Relaxed structures from a DFT study of Fe on Ga's site next to P on N's site in GaN (P63mc)

They can include metastable forms and reference structures, such as a clean host or a free molecule. Learned potentials proposed many of the starting structures, and made any amorphous part.

A periodic cell (FeGa149N149P, charge +1, net moment 4 μB), relaxed in r2SCAN:
300
Lattice="15.919 0 0 -7.9595 13.7863 0 0 0 15.5531" pbc="T T T"
Ga 3.211 1.842 0
Ga 12.705 1.842 0
Ga -1.611 4.619 0
Ga 1.608 4.619 0
Ga 4.781 4.599 0.001
Ga 7.958 4.598 -0.001
Ga 11.136 4.599 0.001
Ga 6.368 7.352 -0.001
Ga 9.548 7.352 -0.001
Ga 7.958 10.103 0.001
Ga -6.358 12.841 0
Ga 6.355 12.841 0
P -0.001 1.838 1.768
N 6.389 1.845 1.948
N 9.527 1.845 1.948
N -3.202 7.37 1.948
N 3.199 7.37 1.948
N -4.771 10.087 1.948
N 4.768 10.087 1.948
N 3.264 1.838 1.952
N 12.652 1.838 1.952
N 4.778 4.598 1.954
N 7.958 4.599 1.951
N 11.138 4.598 1.954
N -1.633 4.667 1.952
N 1.63 4.667 1.952
N -0.001 7.365 1.954
N 6.369 7.351 1.951
N 9.547 7.351 1.951
N -1.594 10.11 1.951
N 1.591 10.11 1.951
N 7.958 10.105 1.954
N -6.328 12.797 1.952
N 6.325 12.797 1.952
N -3.174 12.861 1.954
N -0.001 12.868 1.951
N 3.172 12.861 1.954
Ga 1.805 0.796 2.64
Ga 14.112 0.796 2.641
Ga 4.835 0.911 2.599
Ga 7.958 0.917 2.595
Ga 11.081 0.911 2.599
Ga 3.192 3.682 2.599
Ga 6.372 3.68 2.592
Ga 9.545 3.68 2.592
Ga 12.724 3.682 2.599
Ga -0.001 3.924 2.64
Ga 4.78 6.437 2.592
Ga 7.958 6.434 2.592
Ga 11.136 6.437 2.592
Ga -1.616 6.491 2.599
Ga 1.613 6.491 2.599
Ga -3.183 9.192 2.595
Ga -0.001 9.202 2.593
Ga 3.18 9.192 2.595
Ga 6.366 9.185 2.592
Ga 9.55 9.185 2.592
Ga -4.739 11.9 2.599
Ga -1.584 11.943 2.593
Ga 1.581 11.943 2.593
Ga 4.736 11.9 2.599
Ga 7.958 11.937 2.599
N 4.783 0.917 4.55
N 7.958 0.917 4.547
N 11.133 0.917 4.55
N 3.182 3.676 4.549
N 6.367 3.676 4.545
N 9.549 3.676 4.545
N 12.734 3.676 4.549
N -1.595 6.443 4.55
N 1.593 6.443 4.55
N 4.774 6.435 4.545
N 7.958 6.434 4.545
N 11.142 6.435 4.545
N -3.183 9.192 4.547
N -0.001 9.194 4.546
N 3.181 9.192 4.547
N 6.365 9.19 4.545
N 9.551 9.19 4.545
N -4.77 11.942 4.55
N -1.591 11.947 4.546
N 1.588 11.947 4.546
N 4.768 11.942 4.55
N 7.958 11.949 4.549
N 1.613 0.907 4.561
N 14.304 0.906 4.561
N -0.001 3.702 4.561
Ga -0.001 1.838 5.16
Ga 3.204 1.845 5.201
Ga 6.373 1.841 5.191
Ga 9.543 1.841 5.191
Ga 12.713 1.845 5.201
Ga -1.61 4.61 5.201
Ga 1.607 4.61 5.201
Ga 4.781 4.599 5.185
Ga 7.958 4.597 5.185
Ga 11.135 4.599 5.185
Ga -3.191 7.358 5.191
Ga -0.001 7.36 5.19
Ga 3.188 7.358 5.191
Ga 6.368 7.352 5.185
Ga 9.549 7.352 5.185
Ga -4.776 10.103 5.191
Ga -1.592 10.111 5.188
Ga 1.59 10.111 5.188
Ga 4.773 10.103 5.191
Ga 7.958 10.103 5.185
Ga -6.364 12.846 5.201
Ga 6.362 12.846 5.201
Ga -3.179 12.864 5.19
Ga -0.001 12.866 5.188
Ga 3.176 12.864 5.19
N -0.001 1.838 7.118
N 3.185 1.839 7.146
N 6.368 1.84 7.141
N 9.549 1.84 7.141
N 12.731 1.839 7.146
N -1.596 4.598 7.146
N 1.593 4.598 7.146
N 4.776 4.597 7.136
N 7.958 4.596 7.137
N 11.14 4.597 7.136
N -3.187 7.354 7.141
N -0.001 7.354 7.14
N 3.184 7.354 7.141
N 6.367 7.353 7.137
N 9.55 7.353 7.137
N -4.777 10.108 7.141
N -1.593 10.11 7.139
N 1.591 10.11 7.139
N 4.775 10.108 7.141
N 7.958 10.108 7.136
N -6.368 12.864 7.146
N -3.184 12.867 7.14
N -0.001 12.868 7.139
N 3.181 12.867 7.14
N 6.366 12.864 7.146
Ga 1.59 0.92 7.773
Ga 4.78 0.917 7.779
Ga 7.958 0.918 7.779
Ga 11.136 0.917 7.779
Ga 14.326 0.92 7.773
Ga -0.001 3.676 7.773
Ga 3.189 3.68 7.779
Ga 6.368 3.678 7.778
Ga 9.548 3.678 7.778
Ga 12.728 3.68 7.779
Ga -1.594 6.44 7.779
Ga 1.591 6.44 7.779
Ga 4.777 6.435 7.778
Ga 7.958 6.434 7.777
Ga 11.14 6.435 7.778
Ga -3.184 9.192 7.779
Ga -0.001 9.193 7.778
Ga 3.182 9.192 7.779
Ga 6.367 9.189 7.778
Ga 9.55 9.189 7.778
Ga -4.772 11.944 7.779
Ga -1.591 11.947 7.778
Ga 1.588 11.947 7.778
Ga 4.769 11.944 7.779
Ga 7.958 11.941 7.779
N 1.589 0.92 9.733
N 4.777 0.918 9.729
N 7.958 0.919 9.73
N 11.139 0.918 9.729
N 14.327 0.92 9.733
N -0.001 3.675 9.733
N 3.186 3.678 9.729
N 6.367 3.677 9.73
N 9.55 3.677 9.73
N 12.731 3.678 9.729
N -1.594 6.437 9.729
N 1.591 6.437 9.729
N 4.775 6.434 9.73
N 7.958 6.434 9.729
N 11.141 6.434 9.73
N -3.185 9.191 9.73
N -0.001 9.192 9.73
N 3.182 9.191 9.73
N 6.367 9.19 9.73
N 9.55 9.19 9.73
N -4.774 11.946 9.729
N -1.593 11.948 9.73
N 1.59 11.948 9.73
N 4.772 11.946 9.729
N 7.958 11.945 9.729
Ga -0.001 1.838 10.364
Ga 3.191 1.841 10.356
Ga 6.369 1.84 10.367
Ga 9.547 1.84 10.367
Ga 12.725 1.841 10.356
Ga -1.6 4.602 10.356
Ga 1.597 4.602 10.356
Ga 4.779 4.598 10.369
Ga 7.958 4.597 10.368
Ga 11.138 4.598 10.369
Ga -3.188 7.355 10.367
Ga -0.001 7.356 10.367
Ga 3.185 7.355 10.367
Ga 6.367 7.352 10.368
Ga 9.549 7.352 10.368
Ga -4.777 10.107 10.367
Ga -1.593 10.11 10.368
Ga 1.59 10.11 10.368
Ga 4.774 10.107 10.367
Ga 7.958 10.105 10.369
Ga -6.367 12.859 10.356
Ga -3.182 12.866 10.367
Ga -0.001 12.867 10.368
Ga 3.179 12.866 10.367
Ga 6.364 12.859 10.356
N -0.001 1.838 12.349
N 3.195 1.843 12.313
N 6.369 1.84 12.319
N 9.547 1.84 12.319
N 12.721 1.843 12.313
N -1.604 4.604 12.313
N 1.601 4.604 12.313
N 4.775 4.596 12.323
N 7.958 4.597 12.321
N 11.141 4.596 12.323
N -3.188 7.354 12.319
N -0.001 7.354 12.32
N 3.186 7.354 12.319
N 6.367 7.352 12.321
N 9.549 7.352 12.321
N -4.777 10.107 12.319
N -1.593 10.11 12.32
N 1.59 10.11 12.32
N 4.775 10.107 12.319
N 7.958 10.109 12.323
N -6.367 12.854 12.313
N -3.184 12.867 12.32
N -0.001 12.867 12.32
N 3.181 12.867 12.32
N 6.364 12.854 12.313
Ga 1.626 0.899 12.907
Ga 14.29 0.899 12.907
Ga -0.001 3.718 12.907
Ga 4.786 0.916 12.957
Ga 7.958 0.918 12.956
Ga 11.13 0.916 12.957
Ga 3.188 3.68 12.959
Ga 6.369 3.677 12.96
Ga 9.548 3.677 12.96
Ga 12.728 3.68 12.959
Ga -1.597 6.446 12.957
Ga 1.594 6.446 12.957
Ga 4.776 6.436 12.96
Ga 7.958 6.434 12.96
Ga 11.14 6.436 12.96
Ga -3.184 9.192 12.956
Ga -0.001 9.194 12.959
Ga 3.181 9.192 12.956
Ga 6.366 9.188 12.96
Ga 9.55 9.188 12.96
Ga -4.768 11.939 12.957
Ga -1.591 11.947 12.959
Ga 1.588 11.947 12.959
Ga 4.766 11.939 12.957
Ga 7.958 11.942 12.959
N 1.638 0.892 14.883
N 4.787 0.916 14.909
N 7.958 0.916 14.908
N 11.129 0.916 14.909
N 14.278 0.892 14.884
N -0.001 3.731 14.883
N 3.181 3.676 14.917
N 6.367 3.677 14.913
N 9.549 3.677 14.913
N 12.735 3.676 14.917
N -1.596 6.447 14.909
N 1.594 6.447 14.909
N 4.775 6.434 14.913
N 7.958 6.434 14.912
N 11.141 6.434 14.913
N -3.183 9.193 14.908
N -0.001 9.194 14.912
N 3.18 9.193 14.908
N 6.366 9.19 14.913
N 9.55 9.19 14.913
N -4.768 11.939 14.909
N -1.591 11.947 14.912
N 1.588 11.947 14.912
N 4.765 11.939 14.909
N 7.958 11.95 14.917
Fe -0.001 1.838 15.154
Ga 6.376 1.84 15.549
Ga 9.54 1.84 15.549
Ga -3.191 7.361 15.549
Ga 3.188 7.361 15.549
Ga -4.774 10.101 15.549
Ga 4.771 10.101 15.549
Ga -0.001 7.361 15.551
Ga -1.593 10.111 15.55
Ga 1.59 10.111 15.55
Ga -3.178 12.864 15.551
Ga -0.001 12.867 15.55
Ga 3.176 12.864 15.551

A periodic cell (FeGa149N149P, net moment 5 μB), relaxed in r2SCAN:
300
Lattice="15.919 0 0 -7.9595 13.7863 0 0 0 15.5531" pbc="T T T"
Ga 4.773 4.595 0
Ga 7.959 4.597 0
Ga 11.144 4.595 0
Ga 6.368 7.352 0
Ga 9.549 7.352 0
Ga 7.959 10.112 0
P -0.001 1.838 1.845
N 6.39 1.844 1.949
N 9.527 1.844 1.949
N -3.201 7.37 1.949
N 3.199 7.37 1.949
N -4.77 10.087 1.949
N 4.768 10.087 1.949
N 3.262 1.833 1.953
N 12.656 1.833 1.953
N 4.777 4.597 1.954
N 7.959 4.599 1.952
N 11.141 4.597 1.954
N -1.627 4.666 1.953
N 1.626 4.666 1.953
N -0.001 7.366 1.954
N 6.37 7.351 1.952
N 9.548 7.351 1.952
N -1.593 10.11 1.952
N 1.591 10.11 1.952
N 7.959 10.108 1.954
N -6.325 12.802 1.953
N 6.323 12.802 1.953
N -3.173 12.86 1.954
N -0.001 12.867 1.952
N 3.171 12.86 1.954
Ga 4.828 0.913 2.595
Ga 7.959 0.917 2.594
Ga 11.09 0.913 2.595
Ga 3.182 3.676 2.593
Ga 6.37 3.679 2.59
Ga 9.548 3.679 2.59
Ga 12.735 3.676 2.593
Ga 4.778 6.435 2.59
Ga 7.959 6.434 2.591
Ga 11.139 6.435 2.59
Ga -1.614 6.483 2.595
Ga 1.612 6.483 2.595
Ga -3.183 9.192 2.594
Ga -0.001 9.2 2.592
Ga 3.181 9.192 2.594
Ga 6.368 9.187 2.59
Ga 9.55 9.187 2.59
Ga -4.745 11.906 2.595
Ga -1.585 11.944 2.592
Ga 1.584 11.944 2.592
Ga 4.743 11.906 2.595
Ga 7.959 11.949 2.593
Ga 1.78 0.81 2.663
Ga 14.138 0.81 2.663
Ga -0.001 3.894 2.663
N 4.788 0.916 4.55
N 7.959 0.917 4.547
N 11.13 0.916 4.55
N 3.183 3.676 4.549
N 6.369 3.676 4.544
N 9.549 3.676 4.544
N 12.735 3.676 4.549
N -1.597 6.446 4.55
N 1.595 6.446 4.55
N 4.775 6.435 4.544
N 7.959 6.434 4.545
N 11.142 6.435 4.544
N -3.182 9.192 4.547
N -0.001 9.195 4.546
N 3.181 9.192 4.547
N 6.366 9.19 4.544
N 9.552 9.19 4.544
N -4.768 11.939 4.55
N -1.59 11.946 4.546
N 1.588 11.946 4.546
N 4.766 11.939 4.55
N 7.959 11.949 4.549
N 1.629 0.897 4.596
N 14.289 0.897 4.596
N -0.001 3.72 4.596
Ga -0.001 1.838 5.145
Ga 3.206 1.844 5.207
Ga 6.374 1.84 5.189
Ga 9.544 1.84 5.189
Ga 12.711 1.844 5.207
Ga -1.609 4.613 5.207
Ga 1.607 4.613 5.207
Ga 4.779 4.598 5.181
Ga 7.959 4.597 5.184
Ga 11.139 4.598 5.181
Ga -3.189 7.358 5.189
Ga -0.001 7.359 5.187
Ga 3.188 7.358 5.189
Ga 6.368 7.352 5.184
Ga 9.55 7.352 5.184
Ga -4.774 10.103 5.189
Ga -1.592 10.111 5.187
Ga 1.59 10.111 5.187
Ga 4.773 10.103 5.189
Ga 7.959 10.106 5.181
Ga -6.361 12.845 5.207
Ga 6.36 12.845 5.207
Ga -3.179 12.864 5.187
Ga -0.001 12.866 5.187
Ga 3.178 12.864 5.187
N -0.001 1.838 7.115
N 6.37 1.84 7.14
N 9.548 1.84 7.14
N 4.78 4.598 7.134
N 7.959 4.596 7.137
N 11.138 4.598 7.134
N -3.188 7.355 7.14
N -0.001 7.355 7.139
N 3.186 7.355 7.14
N 6.368 7.352 7.137
N 9.55 7.352 7.137
N -4.776 10.107 7.14
N -1.593 10.11 7.139
N 1.591 10.11 7.139
N 4.775 10.107 7.14
N 7.959 10.105 7.134
N -3.182 12.866 7.139
N -0.001 12.867 7.139
N 3.181 12.866 7.139
N 3.192 1.842 7.151
N 12.725 1.842 7.151
N -1.6 4.602 7.151
N 1.599 4.602 7.151
N -6.367 12.858 7.151
N 6.365 12.858 7.151
Ga 1.59 0.92 7.765
Ga 4.782 0.916 7.779
Ga 7.959 0.919 7.779
Ga 11.135 0.916 7.779
Ga 14.328 0.92 7.765
Ga -0.001 3.675 7.765
Ga 3.192 3.681 7.779
Ga 6.369 3.678 7.777
Ga 9.549 3.678 7.777
Ga 12.726 3.681 7.779
Ga -1.594 6.442 7.779
Ga 1.592 6.442 7.779
Ga 4.777 6.434 7.777
Ga 7.959 6.434 7.777
Ga 11.14 6.434 7.777
Ga -3.184 9.191 7.779
Ga -0.001 9.193 7.778
Ga 3.183 9.191 7.779
Ga 6.367 9.189 7.777
Ga 9.55 9.189 7.777
Ga -4.77 11.943 7.779
Ga -1.591 11.947 7.778
Ga 1.59 11.947 7.778
Ga 4.769 11.943 7.779
Ga 7.959 11.938 7.779
N 1.593 0.918 9.722
N 4.782 0.916 9.727
N 7.959 0.919 9.73
N 11.136 0.916 9.727
N 14.325 0.918 9.722
N -0.001 3.679 9.722
N 3.19 3.68 9.724
N 6.368 3.677 9.73
N 9.55 3.677 9.73
N 12.728 3.68 9.724
N -1.593 6.441 9.727
N 1.592 6.441 9.727
N 4.776 6.434 9.73
N 7.959 6.434 9.729
N 11.141 6.434 9.73
N -3.184 9.191 9.73
N -0.001 9.193 9.73
N 3.182 9.191 9.73
N 6.367 9.19 9.73
N 9.55 9.19 9.73
N -4.77 11.944 9.727
N -1.591 11.947 9.73
N 1.59 11.947 9.73
N 4.769 11.944 9.727
N 7.959 11.94 9.724
Ga 3.191 1.841 10.35
Ga 12.726 1.841 10.35
Ga -1.599 4.601 10.35
Ga 1.598 4.601 10.35
Ga -6.367 12.859 10.35
Ga 6.366 12.859 10.35
Ga -0.001 1.838 10.353
Ga 6.369 1.839 10.369
Ga 9.549 1.839 10.369
Ga 4.778 4.597 10.371
Ga 7.959 4.596 10.369
Ga 11.139 4.597 10.371
Ga -3.186 7.354 10.369
Ga -0.001 7.355 10.369
Ga 3.185 7.354 10.369
Ga 6.367 7.352 10.369
Ga 9.55 7.352 10.369
Ga -4.776 10.108 10.369
Ga -1.592 10.11 10.369
Ga 1.591 10.11 10.369
Ga 4.775 10.108 10.369
Ga 7.959 10.106 10.371
Ga -3.182 12.866 10.369
Ga -0.001 12.867 10.369
Ga 3.181 12.866 10.369
N -0.001 1.838 12.316
N 3.201 1.846 12.297
N 6.37 1.84 12.32
N 9.547 1.84 12.32
N 12.717 1.846 12.297
N -1.608 4.607 12.297
N 1.607 4.607 12.297
N 4.777 4.597 12.323
N 7.959 4.596 12.322
N 11.14 4.597 12.323
N -3.188 7.355 12.32
N -0.001 7.354 12.32
N 3.186 7.355 12.32
N 6.368 7.352 12.322
N 9.55 7.352 12.322
N -4.776 10.106 12.32
N -1.592 10.11 12.321
N 1.591 10.11 12.321
N 4.775 10.106 12.32
N 7.959 10.108 12.323
N -6.366 12.848 12.297
N 6.365 12.848 12.297
N -3.184 12.867 12.32
N -0.001 12.867 12.321
N 3.182 12.867 12.32
Ga 1.625 0.9 12.899
Ga 14.293 0.9 12.899
Ga -0.001 3.715 12.899
Ga 4.781 0.919 12.958
Ga 7.959 0.919 12.959
Ga 11.137 0.919 12.958
Ga 3.184 3.677 12.956
Ga 6.368 3.677 12.961
Ga 9.55 3.677 12.961
Ga 12.734 3.677 12.956
Ga -1.596 6.439 12.958
Ga 1.594 6.439 12.958
Ga 4.776 6.434 12.961
Ga 7.959 6.434 12.961
Ga 11.142 6.434 12.961
Ga -3.184 9.191 12.959
Ga -0.001 9.192 12.96
Ga 3.183 9.191 12.959
Ga 6.367 9.19 12.961
Ga 9.551 9.19 12.961
Ga -4.773 11.943 12.958
Ga -1.592 11.948 12.96
Ga 1.59 11.948 12.96
Ga 4.772 11.943 12.958
Ga 7.959 11.948 12.956
N 1.664 0.877 14.835
N 14.253 0.877 14.835
N -0.001 3.761 14.835
N 4.79 0.917 14.909
N 7.959 0.917 14.909
N 11.128 0.917 14.909
N 3.179 3.674 14.914
N 6.367 3.678 14.914
N 9.55 3.678 14.914
N 12.738 3.674 14.914
N -1.598 6.448 14.909
N 1.597 6.448 14.909
N 4.776 6.433 14.914
N 7.959 6.434 14.913
N 11.141 6.433 14.914
N -3.183 9.192 14.909
N -0.001 9.194 14.912
N 3.181 9.192 14.909
N 6.368 9.19 14.914
N 9.55 9.19 14.914
N -4.767 11.936 14.909
N -1.59 11.947 14.912
N 1.589 11.947 14.912
N 4.766 11.936 14.909
N 7.959 11.953 14.914
Fe -0.001 1.838 15.172
Ga 3.193 1.831 15.549
Ga 6.373 1.839 15.55
Ga 9.544 1.839 15.55
Ga 12.725 1.831 15.549
Ga -1.591 4.607 15.549
Ga 1.59 4.607 15.549
Ga -3.188 7.358 15.55
Ga -0.001 7.356 15.549
Ga 3.187 7.358 15.55
Ga -4.774 10.104 15.55
Ga 4.772 10.104 15.55
Ga -6.358 12.863 15.549
Ga -3.182 12.866 15.549
Ga 3.18 12.866 15.549
Ga 6.356 12.863 15.549
Ga -1.593 10.11 15.55
Ga 1.591 10.11 15.55
Ga -0.001 12.867 15.55

A periodic cell (FeGa149N149P, charge -1, net moment 4 μB), relaxed in r2SCAN:
300
Lattice="15.919 0 0 -7.9595 13.7863 0 0 0 15.5531" pbc="T T T"
Ga 4.768 4.593 0
Ga 7.959 4.598 0
Ga 11.15 4.593 0
Ga 6.368 7.353 0
Ga 9.55 7.353 0
Ga 7.959 10.119 -0.001
P -0.001 1.841 1.781
N 3.263 1.833 1.958
N 6.391 1.844 1.951
N 9.527 1.844 1.951
N 12.655 1.833 1.958
N 4.779 4.598 1.955
N 7.959 4.6 1.953
N 11.139 4.598 1.955
N -1.63 4.668 1.956
N 1.628 4.668 1.956
N -3.201 7.372 1.951
N -0.001 7.367 1.953
N 3.2 7.372 1.951
N 6.37 7.352 1.953
N 9.548 7.352 1.953
N -4.768 10.087 1.951
N -1.592 10.11 1.952
N 1.591 10.11 1.952
N 4.767 10.087 1.951
N 7.959 10.108 1.954
N -6.323 12.8 1.953
N 6.321 12.8 1.953
N -3.171 12.86 1.953
N -0.001 12.867 1.952
N 3.17 12.86 1.953
Ga 4.821 0.915 2.594
Ga 7.959 0.918 2.594
Ga 11.096 0.915 2.594
Ga 3.177 3.674 2.588
Ga 6.368 3.679 2.589
Ga 9.55 3.679 2.589
Ga 12.741 3.674 2.588
Ga 4.777 6.434 2.588
Ga 7.959 6.434 2.591
Ga 11.141 6.434 2.588
Ga -1.612 6.475 2.592
Ga 1.61 6.475 2.592
Ga -3.183 9.192 2.593
Ga -0.001 9.197 2.59
Ga 3.182 9.192 2.593
Ga 6.368 9.19 2.588
Ga 9.55 9.19 2.588
Ga -4.748 11.911 2.592
Ga -1.586 11.944 2.59
Ga 1.585 11.944 2.59
Ga 4.747 11.911 2.593
Ga 7.959 11.956 2.585
Ga 1.744 0.827 2.652
Ga 14.174 0.827 2.652
Ga -0.001 3.857 2.651
N 7.959 0.916 4.548
N 3.184 3.677 4.549
N 6.369 3.677 4.545
N 9.548 3.677 4.545
N 12.734 3.677 4.549
N 4.776 6.436 4.544
N 7.959 6.434 4.546
N 11.141 6.436 4.544
N -3.182 9.193 4.548
N -0.001 9.195 4.546
N 3.181 9.193 4.548
N 6.366 9.19 4.544
N 9.552 9.19 4.544
N -4.766 11.938 4.55
N -1.589 11.946 4.546
N 1.588 11.946 4.546
N 4.765 11.938 4.55
N 7.959 11.949 4.547
N 1.632 0.897 4.598
N 4.79 0.916 4.551
N 11.128 0.916 4.551
N 14.286 0.897 4.598
N -0.001 3.724 4.6
N -1.597 6.449 4.55
N 1.596 6.449 4.55
Ga -0.001 1.84 5.132
Ga 3.204 1.843 5.201
Ga 6.373 1.84 5.188
Ga 9.544 1.84 5.188
Ga 12.714 1.843 5.201
Ga -1.606 4.612 5.201
Ga 1.604 4.612 5.201
Ga 4.777 4.597 5.179
Ga 7.959 4.597 5.183
Ga 11.14 4.597 5.179
Ga -3.188 7.358 5.187
Ga -0.001 7.358 5.185
Ga 3.187 7.358 5.187
Ga 6.368 7.353 5.183
Ga 9.55 7.353 5.183
Ga -4.774 10.105 5.187
Ga -1.591 10.11 5.186
Ga 1.59 10.11 5.186
Ga 4.773 10.105 5.187
Ga 7.959 10.109 5.178
Ga -6.361 12.849 5.201
Ga 6.36 12.849 5.201
Ga -3.18 12.865 5.185
Ga -0.001 12.866 5.186
Ga 3.179 12.865 5.185
N -0.001 1.838 7.11
N 3.194 1.842 7.149
N 6.371 1.841 7.139
N 9.547 1.841 7.139
N 12.724 1.842 7.149
N -1.601 4.603 7.149
N 1.6 4.603 7.149
N 4.781 4.599 7.133
N 7.959 4.597 7.137
N 11.136 4.599 7.133
N -3.188 7.355 7.139
N -0.001 7.356 7.138
N 3.187 7.355 7.139
N 6.368 7.353 7.137
N 9.55 7.353 7.137
N -4.776 10.106 7.139
N -1.592 10.11 7.139
N 1.591 10.11 7.139
N 4.775 10.106 7.139
N 7.959 10.104 7.132
N -6.366 12.857 7.148
N -3.181 12.865 7.137
N -0.001 12.867 7.14
N 3.18 12.865 7.137
N 6.365 12.857 7.148
Ga 1.589 0.921 7.759
Ga 4.782 0.917 7.777
Ga 7.959 0.919 7.779
Ga 11.136 0.917 7.777
Ga 14.329 0.921 7.759
Ga -0.001 3.674 7.759
Ga 3.191 3.682 7.775
Ga 6.368 3.678 7.777
Ga 9.55 3.678 7.777
Ga 12.727 3.682 7.775
Ga -1.593 6.44 7.778
Ga 1.592 6.44 7.778
Ga 4.777 6.434 7.777
Ga 7.959 6.434 7.777
Ga 11.141 6.434 7.777
Ga -3.184 9.191 7.779
Ga -0.001 9.192 7.779
Ga 3.183 9.191 7.779
Ga 6.368 9.19 7.777
Ga 9.55 9.19 7.777
Ga -4.771 11.944 7.777
Ga -1.591 11.947 7.779
Ga 1.59 11.947 7.779
Ga 4.77 11.944 7.777
Ga 7.959 11.94 7.775
N 1.594 0.918 9.715
N 4.784 0.915 9.724
N 7.959 0.918 9.73
N 11.134 0.915 9.724
N 14.324 0.918 9.715
N -0.001 3.679 9.714
N 3.192 3.682 9.718
N 6.368 3.678 9.729
N 9.55 3.678 9.729
N 12.726 3.682 9.718
N -1.593 6.442 9.725
N 1.592 6.442 9.725
N 4.776 6.434 9.729
N 7.959 6.434 9.73
N 11.141 6.434 9.729
N -3.184 9.191 9.73
N -0.001 9.192 9.73
N 3.182 9.191 9.73
N 6.367 9.19 9.729
N 9.551 9.19 9.729
N -4.769 11.944 9.725
N -1.591 11.947 9.731
N 1.59 11.947 9.731
N 4.768 11.944 9.725
N 7.959 11.939 9.719
Ga 3.191 1.843 10.346
Ga 12.727 1.843 10.346
Ga -6.368 12.861 10.348
Ga 6.366 12.861 10.347
Ga -0.001 1.839 10.356
Ga 6.368 1.839 10.37
Ga 9.55 1.839 10.37
Ga -1.598 4.598 10.35
Ga 1.596 4.598 10.35
Ga 4.776 4.597 10.373
Ga 7.959 4.596 10.371
Ga 11.142 4.597 10.373
Ga -3.185 7.353 10.371
Ga -0.001 7.353 10.371
Ga 3.183 7.353 10.371
Ga 6.367 7.353 10.371
Ga 9.551 7.353 10.371
Ga -4.776 10.109 10.37
Ga -1.592 10.11 10.371
Ga 1.591 10.11 10.371
Ga 4.775 10.109 10.37
Ga 7.959 10.109 10.372
Ga -3.183 12.867 10.371
Ga -0.001 12.867 10.371
Ga 3.182 12.867 10.371
N -0.001 1.837 12.308
N 3.207 1.85 12.285
N 6.371 1.84 12.319
N 9.546 1.84 12.319
N 12.71 1.85 12.285
N -1.611 4.606 12.288
N 1.61 4.606 12.288
N 4.778 4.598 12.323
N 7.959 4.597 12.322
N 11.139 4.598 12.323
N -3.187 7.354 12.32
N -0.001 7.352 12.32
N 3.186 7.354 12.32
N 6.368 7.353 12.322
N 9.55 7.353 12.322
N -4.775 10.106 12.319
N -1.592 10.11 12.321
N 1.591 10.11 12.321
N 4.774 10.106 12.319
N 7.959 10.108 12.323
N -6.366 12.845 12.288
N 6.364 12.845 12.288
N -3.184 12.867 12.32
N -0.001 12.867 12.321
N 3.182 12.867 12.32
Ga 1.629 0.901 12.905
Ga 14.289 0.901 12.905
Ga -0.001 3.713 12.927
Ga 4.778 0.922 12.962
Ga 7.959 0.92 12.961
Ga 11.14 0.922 12.962
Ga 3.179 3.675 12.959
Ga 6.367 3.677 12.963
Ga 9.551 3.677 12.963
Ga 12.738 3.675 12.959
Ga -1.595 6.43 12.963
Ga 1.594 6.43 12.963
Ga 4.775 6.434 12.963
Ga 7.959 6.434 12.962
Ga 11.143 6.434 12.963
Ga -3.184 9.19 12.961
Ga -0.001 9.188 12.963
Ga 3.183 9.189 12.961
Ga 6.367 9.192 12.963
Ga 9.551 9.192 12.963
Ga -4.777 11.946 12.962
Ga -1.593 11.948 12.962
Ga 1.592 11.948 12.962
Ga 4.776 11.946 12.962
Ga 7.959 11.954 12.957
N 1.734 0.848 14.811
N 14.184 0.848 14.811
N -0.001 3.79 14.821
N 4.804 0.918 14.911
N 7.959 0.917 14.91
N 11.113 0.918 14.911
N 3.182 3.676 14.914
N 6.369 3.68 14.915
N 9.549 3.68 14.915
N 12.736 3.676 14.914
N 4.778 6.435 14.915
N 7.959 6.435 14.913
N 11.139 6.435 14.915
N -1.604 6.45 14.911
N 1.602 6.45 14.911
N -3.182 9.19 14.91
N -0.001 9.192 14.913
N 3.181 9.19 14.91
N 6.369 9.19 14.915
N 9.549 9.19 14.915
N -4.762 11.926 14.91
N -1.589 11.945 14.913
N 1.588 11.945 14.913
N 4.761 11.926 14.91
N 7.959 11.955 14.912
Fe -0.001 1.735 15.118
Ga -1.567 4.59 15.547
Ga 1.566 4.59 15.547
Ga -0.001 7.348 15.546
Ga -1.593 10.108 15.55
Ga 1.591 10.108 15.55
Ga -6.354 12.875 15.547
Ga -3.184 12.868 15.547
Ga -0.001 12.867 15.55
Ga 3.183 12.868 15.547
Ga 6.353 12.875 15.547
Ga 3.192 1.829 15.551
Ga 6.375 1.839 15.551
Ga 9.542 1.839 15.551
Ga 12.726 1.829 15.551
Ga -3.185 7.355 15.55
Ga 3.184 7.355 15.55
Ga -4.772 10.103 15.55
Ga 4.771 10.103 15.55
